DFT results

## monoclinic HfO2 (space group P21/c), N on O's site next to Sn on Hf's site, charge +2, spin 1/2, on the O site with 3 Hf at a mean 2.08 Å, about C1 symmetry, nucleus: O with 3 Hf at 2.05 to 2.15 Å, 2.6 Å from the atom with the most spin
DD-PBE0 on HSE06 geometries results
remark: the sign means little, as η is near 1
e²qQ/h for ¹⁷O: 0.75 MHz

## a-InZnO (In:Zn = 1:5), In atom (bonded to 5 O; 2.83 Å from the defect) at an O vacancy holding two H (charge 0; as two H on metals; the missing O was bonded to 2 In and 2 Zn; nearest metals Zn at 2.1 Å, Zn at 2.1 Å, In at 2.2 Å, In at 2.8 Å and Zn at 3.2 Å)
r²SCAN results
remark: such values missed their lab check, which had only other elements; a learned potential made the glass
quadrupole coupling constant C_Q of ¹¹⁵In: 252 MHz
asymmetry ηQ of the quadrupole coupling tensor: 0.34

## Ge4SeS3 (space group P-1, triclinic), arsenic dopant on a selenium site (As_Se), ordered alloy, under the most favorable growth conditions for the defect, Δμ_As = -0.16 eV and Δμ_Se = -0.48 eV relative to the elemental phases
r²SCAN+rVV10 with HSE06 band edges results
remark: not checked against measurements
formation energy at the VBM for charge state +1: 1.28 eV
formation energy at the VBM for charge state 0: 1.24 eV
formation energy at the VBM for charge state -1: 1.38 eV
E_form (EF at midgap): 0.57 eV

## the third transition state in the aqueous cleavage of the In-O bond of In(OH)F(H2O)-OIn(OH)2(H2O) (a cluster model of In2O3) by HF2⁻, 3 further explicit waters, etchant at 1 mol/L, a path on which the metal first binds the new group; at this point: In-O breaks
ωB97M-V/SMD//B3LYP-D4 results
bond order (Wiberg) of the In–O linkage to the departing fragment: 0.05
IAO charge on the central In atom: 1.64 e
charge of the departing O atom in the intrinsic atomic orbital basis: -0.94 e

## h-BN (space group P63/mmc), O on N's site next to O on N's site, at the measured lattice, charge +1, spin 1/2, about Cs symmetry, nucleus: N with 3 B at 1.45 Å, 3.88 Å from the atom with the most spin, mean of 2 alike
HSE results
¹⁴N isotropic hyperfine coupling constant: 0.78 MHz
¹⁴N anisotropic hyperfine constant b (A∥ = a + 2b): 0.18 MHz
¹⁴N quadrupole coupling constant e²qQ/h: -0.05 MHz
atomic spin population (Voronoi partitioning): 0.003 electrons
p contribution to the site's PAW-sphere spin magnetisation: 0.001 electrons

## F on N's site with added H near the interface of Si3N4 on the polar faces of GaN, 6.1 Å from the Si3N4/Ga-face GaN(0001) interface (interface 1), on the GaN side
HISS results
remark: one site in one model; not checked against measurements
energy gain on capture of a free H atom (positive if bound) without change of the charge state +2: 0.57 eV
energy gain on capture of a free H atom (positive if bound) without change of the charge state +1: 2.76 eV
binding energy relative to an isolated H atom (positive if bound) with the Fermi level at the valence band maximum of GaN: 3.52 eV
binding energy with respect to free atomic hydrogen for a mid-gap Fermi level in GaN (positive means favourable): 1.49 eV
Eb vs. free H atom (EF = Ec of GaN, > 0 if bound): 1.48 eV

## hydroxylated α-cristobalite SiO2(101) (single silanols, 4.9 OH/nm²), band of the bend of OH bonded to Hf and Si (mixed with the Si-O stretch of OH bonded to Si; bend of OH bonded to Si; the higher in wavenumber of 2 such; 2 modes per cell) at the reacting site before the step Hf-O-H* + SiCl4 → Hf-O-SiCl3* + HCl (earlier: HfCl4 binds at O-H and loses Cl as HCl, then H2O replaces the grafted group's Cl with OH, releasing HCl (three times)), in-plane cell area of 1.6 nm²
rev-vdW-DF2 results
remark: not checked against measurements
surface-normal component of the infrared intensity per cell: 16 km/mol

## Si(100)-(2×1), with one H on each dimer atom, etch step (*Si)2(*SiH)Si• + C2F6(g) → (*Si)2(*SiH)SiF + CF3(CF2)(g) (the dangling bond taking F from C2F6), 1.18 nm² cell
RPBE//r²SCAN+rVV10 results
remark: r2SCAN+rVV10 missed its lab check on barriers; semilocal DFT tends to lower or remove radicals' barriers
intrinsic activation barrier (referenced to the adsorbed reactants): 0.91 eV
saddle-point energy relative to the separated-reactant asymptote: 1.08 eV
transition-state energy relative to the adsorbed products: 1.45 eV
overall barrier height (greatest energy of any state above any preceding one, desorption steps included): 1.08 eV